## clean Rh(111) surface, surface Rh atom (bonded to 9 Rh, and to W of the adsorbate; 0.2 Å above the adsorbate-free surface's top heavy atom) beside intact adsorbed WCl6, areal coverage of 1.01 per square nanometer
RPBE ΔSCF on r2SCAN+rVV10 geometries results
remark: its lab check passed, but had no case like this; at best metastable, as a reacted form is lower
core-level Rh 3d5/2 binding energy (from the Fermi level, calibrated to one measured line): 306.88 eV
core-level Rh 3d5/2 binding-energy shift (relative to the substrate's own line): -0.34 eV